r²SCAN run on amorphous gallium zinc oxide with an atomic Ga:Zn ratio of 2:1, O atom (bonded to 3 Ga; 2.78 Å from the defect) at interstitial H (charge -1; as H on metal; nearest metals Ga at 1.6 Å, Ga at 1.9 Å, Ga at 2.6 Å, Zn at 2.7 Å and Zn at 3.2 Å) (remark: such values missed their lab check; a learned potential made the glass; usually not the lowest form at this charge) finished: ¹⁷O quadrupolar coupling constant C_Q = 5.92 MHz, η (EFG) = 0.27
HSE06 on r²SCAN geometries run on GaAs (space group F-43m) doped with 8.1×10²⁰ cm⁻³ Si occupying 3.7% of the As sublattice, without spin-orbit coupling, periodic arrangement of neutral dopant atoms, undoped bulk r2SCAN cell dimensions (remark: not checked against measurements) finished: rms hole–defect scattering matrix element of the dopant multiplied by supercell volume Ω, for q = 0.64 Å⁻¹ at 0.34 eV from the valence band maximum = 48 eV Å³
transition-state theory on rev-vdW-DF2//r²SCAN+rVV10 run on OH-terminated wz-CoO(0001), 5.7 bridge-bonded OH per nm², a model for cobalt's native oxide, reaction C2H3O2* + H2 → AcOH + H* at a full inhibitor layer of acetic acid (bound by AcOH + OH* → C2H3O2* + H2O; 5.7 per nm²), 1.40 nm² surface unit cell, gas-phase pressure of 10 Pa (remark: r2SCAN+rVV10 missed its lab check on layers' densities and losses; a higher saddle may lie on the way; the saddle may be that of another motion; the top comes before the co-reactant splits; this method nearly closes the oxide's gap) finished: log₁₀ of the net reaction rate per surface site (s⁻¹) at 150 °C, side reactions ignored = -10.3, log₁₀ of the net reaction rate per surface site (s⁻¹) at 250 °C, side reactions ignored = -6.8, log₁₀ of the net reaction rate per surface site (s⁻¹) at 350 °C, side reactions ignored = -4.6, log₁₀ of the net reaction rate per surface site (s⁻¹) at 450 °C, side reactions ignored = -3.1
HSE06 on r²SCAN geometries run on SiC (F-43m), Te on Si's site at the extrinsic stacking fault on (111), charge 0 (remark: not checked against measurements; the cell has little or no gap; the charge may not stay on the guest; a lower structure may be missing) finished: segregation energy at the site closest to the fault plane (negative = bound) = 0.477 eV, segregation energy at the lowest-energy site near the fault (negative = bound) = 0.372 eV